Computed values

FeNi2GaN (space group P4/mmm, #123) / DFT (r2SCAN) / occupation n_3d per Fe atom: 6.7 / DOS-weighted average of E − EF over occupied Fe 3d states: -2.90 eV / occupation n_3d per Ni atom: 8.8 / DOS-weighted average of E − EF over occupied Ni 3d states: -2.28 eV / occupation n_4s per Ga atom: 1.3 / DOS-weighted average of E − EF over occupied Ga 4s states: -7.90 eV
PdGeIrO6 (space group P-31c, #163) / DFT (r2SCAN) / occupation n_5d per Ir atom: 6.4 / DOS-weighted average of E − EF over occupied Ir 5d states: -4.21 eV / occupation n_2p per O atom: 4.9 / DOS-weighted average of E − EF over occupied O 2p states: -4.46 eV
RePCl9 (space group P-1, #2) / r2SCAN+rVV10 / occupation n_5d per Re atom: 5.0 / band center ε_5d − E_VBM of occupied Re states: -3.05 eV / occupation n_3p per P atom: 1.6 / band center ε_3p − E_VBM of occupied P states: -8.08 eV / occupation n_3p per Cl atom: 5.2 / band center ε_3p − E_VBM of occupied Cl states: -3.78 eV
ScCoSn4 (space group I4/mcm) / DFT (r2SCAN) / occupation n_3d per Sc atom: 1.9 / DOS-weighted average of E − EF over occupied Sc 3d states: -1.98 eV / occupation n_3d per Co atom: 8.0 / DOS-weighted average of E − EF over occupied Co 3d states: -1.76 eV / occupation n_5s per Sn atom: 1.5 / DOS-weighted average of E − EF over occupied Sn 5s states: -7.28 eV